Na2ZnS2 (space group Ibam), (010) surface, ending in Na over S
functional: r2SCAN meta-GGA
Na surface-atom displacement along the outward normal, referenced to the slab center: -0.11 angstrom

Ca₄AuSn₃ intermetallic (space group #123), (100)-oriented surface, top layer half a plane of Ca, then AuSn₃
functional: r2SCAN meta-GGA
Ca surface-atom displacement along the outward normal, referenced to the slab center: -0.18 angstrom

Sr₂MgZn₄Sn₃ intermetallic (space group #115), (112)-oriented surface, top layer ZnSn, then Sr₂MgZn₂Sn
functional: r2SCAN meta-GGA
Zn surface-atom displacement along the outward normal, referenced to the slab center: -0.32 angstrom
Sn surface-atom displacement along the outward normal, referenced to the slab center: 0.25 angstrom

Mg₃Au intermetallic (space group #165), (10-11)-oriented surface, top layer half a plane of MgAu, then Mg
functional: r2SCAN meta-GGA
Mg surface-atom displacement along the outward normal, referenced to the slab center: -0.21 angstrom
Au surface-atom displacement along the outward normal, referenced to the slab center: -0.33 angstrom

yttrium iridium germanide (YIrGe₂) (space group #71), (001)-oriented surface, top layer half a plane of Y, then 2 Ge
functional: r2SCAN meta-GGA
Y surface-atom displacement along the outward normal, referenced to the slab center: -0.42 angstrom

lanthanum tantalum nitride (La₃Ta₂N₆) (space group #139), (101)-oriented surface, top layer TaN, then N
functional: r2SCAN meta-GGA
Ta surface-atom displacement along the outward normal, referenced to the slab center: -0.15 angstrom
N surface-atom displacement along the outward normal, referenced to the slab center: 0.10 angstrom

InGaSb2 (space group I-42d), (101) surface, ending in half a plane of Sb over In
functional: r2SCAN+rVV10
Sb surface-atom displacement along the outward normal, referenced to the slab center: -0.24 angstrom

FeGaAl (space group Pmmm), (011) surface, ending in half a plane of Fe over GaAl
functional: r2SCAN meta-GGA
Fe surface-atom displacement along the outward normal, referenced to the slab center: -0.21 angstrom

RbF·H₂O(011) surface (space group #62), top layer H, then O, H and Rb
functional: r2SCAN meta-GGA
H surface-atom displacement along the outward normal, referenced to the slab center: -0.02 angstrom

MoIr3 (space group P63/mmc), (10-11) surface, ending in MoIr over 2 Ir
functional: r2SCAN meta-GGA
Mo surface-atom displacement along the outward normal, referenced to the slab center: -0.20 angstrom
Ir surface-atom displacement along the outward normal, referenced to the slab center: -0.15 angstrom

zirconium(10-10) surface (space group #194), top layer half a plane of Zr, then Zr
functional: r2SCAN meta-GGA
Zr surface-atom displacement along the outward normal, referenced to the slab center: -0.33 angstrom

gallium aluminum oxide (GaAl₃O₆) (space group #148), (10-14)-oriented surface, top layer 4 O, then GaAl₃
functional: r2SCAN meta-GGA
O surface-atom displacement along the outward normal, referenced to the slab center: -0.04 angstrom

Y3Ru4Ge13 (space group Pm-3n), (110) surface, ending in half a plane of Ru2Ge over 3 Ge
functional: r2SCAN meta-GGA
Ru surface-atom displacement along the outward normal, referenced to the slab center: -0.22 angstrom
Ge surface-atom displacement along the outward normal, referenced to the slab center: -1.24 angstrom

Cu2HgSnSe4 (space group Pmn21), (110) surface, ending in Se over Hg
functional: r2SCAN+rVV10
Se surface-atom displacement along the outward normal, referenced to the slab center: -0.06 angstrom

Co2Si (space group Pnma), (100) surface, ending in Co over Co and Si
functional: r2SCAN meta-GGA
Co surface-atom displacement along the outward normal, referenced to the slab center: -0.22 angstrom

Mn3CoAl4 (space group P4/mmm), (100) surface, ending in half a plane of Al over Mn3Co
functional: r2SCAN meta-GGA
Al surface-atom displacement along the outward normal, referenced to the slab center: -0.04 angstrom

rhombohedral Sb2Te3 (space group R-3m), (01-18) surface, ending in Te over Sb
functional: r2SCAN+rVV10
Te surface-atom displacement along the outward normal, referenced to the slab center: -0.09 angstrom

barium germanide (BaGe₅) (space group #74), (100)-oriented surface, top layer BaGe₅, then BaGe₅
functional: r2SCAN meta-GGA
Ba surface-atom displacement along the outward normal, referenced to the slab center: -0.28 angstrom

barium calcium tungsten nitride (Ba₂CaWN₄) (space group #70), (101)-oriented surface, top layer Ba, then Ca
functional: r2SCAN meta-GGA
Ba surface-atom displacement along the outward normal, referenced to the slab center: -0.47 angstrom

lanthanum tantalum oxynitride(110) surface (space group #69), top layer ON, then La₂Ta₂N₂
functional: r2SCAN meta-GGA
O surface-atom displacement along the outward normal, referenced to the slab center: -0.13 angstrom
N surface-atom displacement along the outward normal, referenced to the slab center: -0.13 angstrom

cobalt diphosphide(100) surface (space group #14), top layer P, then Co
functional: r2SCAN meta-GGA
P surface-atom displacement along the outward normal, referenced to the slab center: -0.16 angstrom

magnesium vanadium oxide (Mg₃VO₄) (space group #13), (121)-oriented surface, top layer Mg₃VO₄, then Mg₃VO₄
functional: r2SCAN+U
O surface-atom displacement along the outward normal, referenced to the slab center: 0.01 angstrom
V surface-atom displacement along the outward normal, referenced to the slab center: 0.00 angstrom
Mg surface-atom displacement along the outward normal, referenced to the slab center: -0.04 angstrom

In6WO12 (space group R-3), (11-20) surface, ending in In over O, O, In and O
functional: r2SCAN meta-GGA
In surface-atom displacement along the outward normal, referenced to the slab center: -0.53 angstrom

AgInW2O8 (space group P2/c), (100) surface, ending in half a plane of Ag over O
functional: r2SCAN meta-GGA
Ag surface-atom displacement along the outward normal, referenced to the slab center: -0.32 angstrom